DFT results

1. Sc<sub>4</sub>C<sub>3</sub> (space group #220): DFT-HSE06 calculated E<sub>gap</sub> 1.01 eV
2. Rh<sub>2</sub>SiSe<sub>5</sub> (space group #10): DFT-r2SCAN calculated E<sub>gap</sub> 0.69 eV